Computed values

Formula & Symmetry & Functional & Volume [Å3/atom] \\
\hline
BaAg2In2 & P4/nmm & PBEsol & 26.0 \\
Ru5Si & P2/m & r2SCAN & 13.5 \\
Mn5Co6Si & Immm & PBEsol & 11.0 \\
Ta7VCr2Rh2 & Cm & PET-OMat-S (machine-learned potential) & 16.1 \\
HfZrNi2Ge2 & Pmn21 & r2SCAN & 15.3 \\
GdPd2Ge2 & Fmmm & r2SCAN & 18.4 \\
BaTa2Se3S3 & Cm & r2SCAN & 28.4 \\
Ti5Nb2 & C2/c & PBEsol & 17.0 \\
La4BiSbAsTe & P-1 & PBEsol & 32.4 \\
YSc2Hf3C6 & C2/m & PBEsol & 12.8 \\
ZnSc2SnN4 & Pm & LDA & 13.5 \\
Ba3Sr4 & I4/mmm & r²SCAN+D4 & 59.1 \\
Nb4Mo3Ru & Pmmm & r2SCAN & 16.5 \\
Ba2NiSbO6 & Fm-3m & optB88-vdW & 13.6 \\
Rb2NaBi & Cmcm & MACE-MPA-0 (machine-learned potential) & 45.7 \\
HfZrSnS6 & R3 & rVV10 & 23.4 \\